Simulation summary

CaZn4Al2 (I4/mmm) | mBEEF | density of states within about 0.4 eV of the Fermi level: 0.379 states/eV per atom
Al2Ni2Sc (P4/nmm, #129) | DFT-PBEsol | density of states within about 0.4 eV of the Fermi level: 0.669 states/eV per atom
NbRh (Pmma, #51) | r2SCAN+rVV10 | density of states within about 0.4 eV of the Fermi level: 0.927 states/eV per atom
Al3NiRhRu (P4mm, #99), Ga at the Al position (Ga_{Al}) (next to 6 Al, 4 Ni and 4 Ru), 1 in 12 | DFT (r2SCAN) | density of states within about 0.4 eV of the Fermi level: 0.298 states/eV per atom